DFT results

Formula & Case & Method & Remark & Result \\
\hline
bare (110)-oriented Mo & band of the O-H stretch of OH bonded to three Mo (one mode per cell) at the reacting site before the step OH* → O* + H* (earlier: OH is adsorbed alone), 1.1 nm² cell & GGA-PBEsol & - & d$_{avg}$ of the bonds involved in the stretching mode 0.975 Å \\
low-cristobalite SiO$_{2}$(101) (single-silanol coverage: 4.9 nm⁻²) & band of the Si-O stretch of O bonded to Hf and Si (mixed with the Hf-O stretch of O bonded to Hf and Si; one mode per cell) at the reacting site after the step O-H* + HfCp2Cl2 → O-Hf(C5H5)2Cl* + HCl, 1.6 nm² cell & rev-vdW-DF2 & the product may have lower forms & d$_{avg}$ of the bonds involved in the stretching mode 1.616 Å \\
bare AlN(10-10) & band of the antisymmetric Al-N stretch of N bonded to three Al and Hf (the 2nd highest in wavenumber of 3 such; one mode per cell) at the reacting site after the step Hf(NMe2)4 → Hf(NMe2)3* + NMe2*, 0.9 nm² cell & GGA-PBEsol & the product may have lower forms & d$_{avg}$ of the bonds involved in the stretching mode 1.897 Å \\
a-InGaZnO$_{4}$ surface at a coverage of 6.9 OH/nm² & band of the O-H stretch of OH bonded to Ga (one mode per cell) at the reacting site after the step O-AlCl2* + H2O → O-AlCl(OH)* + HCl (earlier: AlCl3 monomer binds at O-H and loses Cl as HCl), 1.2 nm² cell & rev-vdW-DF2 & one small patch, and a learned potential made the glass; the product may have lower forms & d$_{avg}$ of the bonds involved in the stretching mode 0.973 Å \\
NH$_{2}$/NH-terminated β-Si$_{3}$N$_{4}$(0001) (6.0 NH$_{2}$ nm⁻², 6.0 NH nm⁻²) & band of the Mo-N stretch of N bonded to Mo and Si (mixed with the twist of NH2 bonded to two Si; Si-N stretch of N bonded to Mo and Si; one mode per cell) at the reacting site after the step N-H* + MoCl5 → N-MoCl4* + HCl, 1.5 nm² cell & GGA-PBEsol & other bonds also changed, which the equation doesn't show; the product may have lower forms & d$_{avg}$ of the bonds involved in the stretching mode 1.731 Å \\
hydroxylated m-HfO$_{2}$(-111) with 2.3 terminal and 2.3 bridging OH groups per nm² & band of the C-C stretch of CH2 bonded to C and Si (mixed with the rock of CH3 bonded to C; wag of CH2 bonded to C and Si; the higher in wavenumber of 2 such; one mode per cell) at the reacting site after the step O-H* + Si(nPr)Cl3 → O-Si(nPr)Cl2* + HCl, 1.3 nm² cell & GGA-PBEsol & the product may have lower forms & d$_{avg}$ of the bonds involved in the stretching mode 1.525 Å \\
hydroxylated (0001) surface of α-Al$_{2}$O$_{3}$ at a bridging OH coverage of 15.3 nm⁻² & band of the O-H stretch of weakly hydrogen-bonded OH bonded to two Al (mixed with the O-H stretch of hydrogen-bonded OH bonded to two Al; one mode per cell) at the reacting site after the step O-H* + SiH2Cl2 → O-SiH2Cl* + HCl, 1.4 nm² cell & r2SCAN+rVV10 & the product may have lower forms & d$_{avg}$ of the bonds involved in the stretching mode 0.960 Å; Cartesian IFC between the bonded atoms in the bond direction 49.1 eV/Å²; contribution of the assigned motion to the band 52 %; H···Cl hydrogen-bond length 2.34 Å \\
otherwise chlorine-saturated 2×1 silicon (001) surface & band of the antisymmetric Si-Cl stretch of Cl bonded to Si (one mode per cell) at the reacting site after the step SiHCl3(g) → SiHCl2* + Cl* (at the two atoms of one dimer (bare Si and bare Si)), 2.4 nm² cell & rev-vdW-DF2 & the product may have lower forms & d$_{avg}$ of the bonds involved in the stretching mode 2.053 Å \\
bare TiN(100) & band of the Ti-Cl stretch of Cl bonded to Ti (one mode per cell) at the reacting site after the step HfCl4 → HfCl3* + Cl*, 1.2 nm² cell & GGA-PBEsol & the product may have lower forms & d$_{avg}$ of the bonds involved in the stretching mode 2.346 Å \\
clean p(2×2)-reconstructed Ge(100) surface with asymmetric dimers & band of the Mo-Cl stretch of Cl bonded to Mo (one mode per cell) at the reacting site before the step MoO2Cl* → MoO2* + Cl* (earlier: MoO2Cl2 dissociates at its bond to Cl), 1.3 nm² cell & GGA-PBEsol & - & d$_{avg}$ of the bonds involved in the stretching mode 2.254 Å \\
bare (111)-oriented Cu & band of the C-O stretch of CO bonded to Mo (the lower in wavenumber of 2 such; 4 modes per cell) at the reacting site after the step Mo(CO)6 → Mo(CO)5* + CO*, 0.9 nm² cell & GGA-PBEsol & the product may have lower forms & d$_{avg}$ of the bonds involved in the stretching mode 1.160 Å \\
bare (111)-oriented Ir & band of the antisymmetric Ru-O stretch of O bonded to Ir and Ru (one mode per cell) at the reacting site after the step RuO4 → RuO3* + O*, 1.0 nm² cell & rev-vdW-DF2 & the product may have lower forms & d$_{avg}$ of the bonds involved in the stretching mode 1.823 Å \\
bare monoclinic ZrO2(-111) & band of the C-H stretch of CH3 bonded to N (the lower in wavenumber of 2 such; one mode per cell) at the reacting site after the step SiMe3(NMe2) → SiMe3* + NMe2*, 1.3 nm² cell & GGA-PBEsol & the product may have lower forms & d$_{avg}$ of the bonds involved in the stretching mode 1.136 Å \\
bare m-WO$_{3}$(001) & band of the Mo-Cl stretch of Cl bonded to Mo (mixed with the W-O stretch of O bonded to Mo and W; one mode per cell) at the reacting site after the step MoO2Cl2 → MoO2Cl* + Cl*, 1.1 nm² cell & GGA-PBEsol & the product may have lower forms & d$_{avg}$ of the bonds involved in the stretching mode 2.224 Å \\
bare Ru(0001) & band of the symmetric C-H stretch of CH2 bonded to C and three Ru (one mode per cell) at the reacting site before the step ZnEt* → Zn* + Et* (earlier: ZnEt2 dissociates at its bond to Et), 1.0 nm² cell & r2SCAN+rVV10 & - & d$_{avg}$ of the bonds involved in the stretching mode 1.155 Å; Cartesian IFC between the bonded atoms in the bond direction 16.9 eV/Å² \\